{"formula": "magnesium boron nitride", "sg": "P4/mmm", "xc": "LDA", "remark": "doubtful: the gap is so narrow that the bands may be inverted", "electron band mass [m0]": 0.26}
{"formula": "PbNi2Sn2O7", "sg": "I4/mmm", "xc": "LDA", "remark": "not the ground state", "calculated VBM–CBM gap [eV]": 0.0}
{"formula": "CdMgZnSSe2", "sg": "Cc", "xc": "r2SCAN", "atomic volume [Å^3/atom]": 25}
{"formula": "Ca3Cu2", "sg": "Immm", "xc": "PBEsol", "lowest zone-centre optic mode frequency (negative when imaginary) [cm^-1]": 72.58}
{"formula": "LiNbOsPb", "sg": "F-43m", "xc": "PBEsol", "incompressibility [GPa]": 167}
{"formula": "La6MoO12", "sg": "R-3", "case": "+1.5% biaxial strain in the (10-10) plane", "xc": "r2SCAN", "strain-induced change in total energy [meV/atom]": 4.379, "average in-plane stress (tensile positive) [GPa]": 2.853}
{"formula": "AgCd2InS4", "sg": "I-42m", "case": "under 6 GPa pressure", "xc": "PBE0", "calculated VBM–CBM gap [eV]": 2.6}
{"formula": "NaGaGeO4", "sg": "I-4", "xc": "PBEsol", "incompressibility [GPa]": 48}